GeCSi6 [Cmm2] was studied in PET-MAD-S 1.6 (machine-learned potential) (remark: doubtful: the cell and its end members may not have kept one structure), where its GeSi3–CSi3 mixing energy (Cmme endmembers as reference) equals -82.64 meV/atom.